First-principles data

tetragonal Ca3PbSe4 in P4/mmm was studied in vdW-DF-cx, where its density equals 5.04 g/cm³ and its energy above competing phases equals 14 meV/atom.
tetragonal Hf2SnO6 in P4_2/mnm was studied in r²SCAN, where its density equals 8.48 g/cm³, its energy above competing phases equals 48 meV/atom and its cohesive energy equals 6.78 eV/atom.
Within r²SCAN, triclinic BePO3F in P1 is found to have a density of 1.77 g/cm³, an energy above competing phases of 42 meV/atom and a cohesive energy of 5.48 eV/atom.
tetragonal Lu3BiPd2N3 in P4/mmm was studied in GGA-PBE, where its density equals 11.77 g/cm³, its energy above competing phases equals 91 meV/atom, its cohesive energy equals 5.43 eV/atom and its states at Fermi level equals 0.25 per eV per atom.
tetragonal Be4NpN4 in I4/m was studied in r²SCAN, where its density equals 7.22 g/cm³, its energy above competing phases equals 83 meV/atom, its cohesive energy equals 5.52 eV/atom and its states at Fermi level equals 0.04 per eV per atom.
tetragonal Rb2NiFeCl6 in P4/mmm was studied in r2SCAN+U+rVV10, where its density equals 3.53 g/cm³ and its energy above competing phases equals 27 meV/atom.
orthorhombic RuB2 in Pnma was studied in r2SCAN+rVV10, where its density equals 7.81 g/cm³, its energy above competing phases equals 110 meV/atom and its cohesive energy equals 6.63 eV/atom. In the lab, RuB2 (Pmmn) shows a density of 7.567 g/cm³ (X-ray).
Ca2ScAlO5 in Cc was studied in r²SCAN, where its density equals 3.35 g/cm³ and its cohesive energy equals 6.31 eV/atom.
Within GGA-PBE, cubic BeB2 in F-43m is found to have a density of 2.54 g/cm³, an energy above competing phases of -8 meV/atom and a cohesive energy of 5.43 eV/atom. As measured, BeB2 (phase not stated) has a density of 2.42 g/cm³ (theoretical density).
rhombohedral CaNi4Mn3O8 in R-3m was studied in r²SCAN, where its density equals 5.84 g/cm³, its energy above competing phases equals 108 meV/atom and its cohesive energy equals 5.00 eV/atom.
Within r²SCAN, rhombohedral Mn5Se6 in R-3m is found to have a density of 5.50 g/cm³, an energy above competing phases of 62 meV/atom, a cohesive energy of 3.65 eV/atom and a states at Fermi level of 0.18 per eV per atom.
orthorhombic Tl2CrCl4 in Cmce was studied in r2SCAN+U, where its density equals 5.03 g/cm³.
Sc2Zr3Ge3B in P63/mcm was studied in r²SCAN, where its density equals 6.08 g/cm³, its energy above competing phases equals 33 meV/atom, its cohesive energy equals 5.68 eV/atom and its states at Fermi level equals 0.54 per eV per atom.
TlAsTe2 in I41md was studied in r2SCAN+rVV10, where its density equals 7.22 g/cm³, its energy above competing phases equals 26 meV/atom and its cohesive energy equals 2.72 eV/atom.
Within r2SCAN+rVV10, orthorhombic CsCu2Br3 in Cmcm is found to have a density of 4.95 g/cm³, an energy above competing phases of 1 meV/atom and a cohesive energy of 3.18 eV/atom.
tetragonal Ba2CuOsO6 in I4/mmm was studied in r²SCAN, where its density equals 7.78 g/cm³, its energy above competing phases equals 9 meV/atom, its cohesive energy equals 5.26 eV/atom and its states at Fermi level equals 0.61 per eV per atom.
Within r2SCAN+U, rhombohedral NiCoF6 in R-3 is found to have a density of 4.14 g/cm³.
Li4Ti3O7 in P1 was studied in r2SCAN+U, where its density equals 3.75 g/cm³ and its energy above competing phases equals 2 meV/atom.
tetragonal CoGeSe3 in P4_2/mcm was studied in r²SCAN, where its density equals 4.88 g/cm³, its energy above competing phases equals 23 meV/atom and its cohesive energy equals 3.54 eV/atom.
rhombohedral NaSiB3 in R-3m was studied in r²SCAN, where its density equals 2.35 g/cm³, its energy above competing phases equals -63 meV/atom and its cohesive energy equals 5.02 eV/atom.
Within r2SCAN+rVV10, trigonal Tl6PbI10 in P-31c is found to have a density of 7.00 g/cm³ and a cohesive energy of 2.54 eV/atom. Experimentally, Tl6PbI10 (P-62c) has a density of 6.87 g/cm³.
Ba2TaMoO6 in Fm-3m was studied in r2SCAN+U, where its density equals 7.71 g/cm³ and its energy above competing phases equals -78 meV/atom.
Within r²SCAN, Fe4ZrN5 in R3m is found to have a density of 5.55 g/cm³, an energy above competing phases of 68 meV/atom and a cohesive energy of 5.29 eV/atom.
Within GGA-PBE, cubic ZrNb3 in Fm-3m is found to have a density of 8.03 g/cm³, an energy above competing phases of 79 meV/atom, a cohesive energy of 6.71 eV/atom and a states at Fermi level of 1.90 per eV per atom.